Computed values

cubic CaLaAgZn (F-43m) / r²SCAN / optical absorption per unit volume of a small spherical particle in water between 400 and 700 nm 31 μm²/μm³ / optical absorption per unit volume of a small spherical particle in water between 700 and 1350 nm 8.4 μm²/μm³
tetragonal Ca6AgIn2 (P42/mnm) / r²SCAN / optical absorption per unit volume of a small spherical particle in water between 400 and 700 nm 40 μm²/μm³ / optical absorption per unit volume of a small spherical particle in water between 700 and 1350 nm 4.4 μm²/μm³
hexagonal Nb2RuGa3 (P63/mmc) / r²SCAN / optical absorption per unit volume of a small spherical particle in water between 400 and 700 nm 12 μm²/μm³ / optical absorption per unit volume of a small spherical particle in water between 700 and 1350 nm 4.5 μm²/μm³
orthorhombic YAu2Si (Pnma) / r²SCAN / optical absorption per unit volume of a small spherical particle in water between 400 and 700 nm 13 μm²/μm³ / optical absorption per unit volume of a small spherical particle in water between 700 and 1350 nm 4.8 μm²/μm³
ZrNi6Ga (P4/mmm) / r²SCAN / optical absorption per unit volume of a small spherical particle in water between 400 and 700 nm 13 μm²/μm³ / optical absorption per unit volume of a small spherical particle in water between 700 and 1350 nm 2.7 μm²/μm³
Sr2IrZn (R3m) / r²SCAN+rVV10 / optical absorption per unit volume of a small spherical particle in water between 400 and 700 nm 27 μm²/μm³ / optical absorption per unit volume of a small spherical particle in water between 700 and 1350 nm 10 μm²/μm³
monoclinic Zr2Pd3Pt4 (C2/m) / r²SCAN / optical absorption per unit volume of a small spherical particle in water between 400 and 700 nm 11 μm²/μm³ / optical absorption per unit volume of a small spherical particle in water between 700 and 1350 nm 3.8 μm²/μm³
tetragonal La2Ni4AlSn3 (P-4m2) / r²SCAN / optical absorption per unit volume of a small spherical particle in water between 400 and 700 nm 21 μm²/μm³ / optical absorption per unit volume of a small spherical particle in water between 700 and 1350 nm 8.2 μm²/μm³
ZrNi5 (P6/mmm) / r²SCAN / optical absorption per unit volume of a small spherical particle in water between 400 and 700 nm 15 μm²/μm³ / optical absorption per unit volume of a small spherical particle in water between 700 and 1350 nm 3.2 μm²/μm³
tetragonal SrPd2SiAs (I4mm) / r²SCAN / optical absorption per unit volume of a small spherical particle in water between 400 and 700 nm 22 μm²/μm³ / optical absorption per unit volume of a small spherical particle in water between 700 and 1350 nm 7.7 μm²/μm³
cubic ordered Zr3In0.5Ga0.5 (Pm-3) / r²SCAN / optical absorption per unit volume of a small spherical particle in water between 400 and 700 nm 16 μm²/μm³ / optical absorption per unit volume of a small spherical particle in water between 700 and 1350 nm 4.1 μm²/μm³
tetragonal MnB (I41/amd) / r²SCAN / optical absorption per unit volume of a small spherical particle in water between 400 and 700 nm 15 μm²/μm³ / optical absorption per unit volume of a small spherical particle in water between 700 and 1350 nm 4.3 μm²/μm³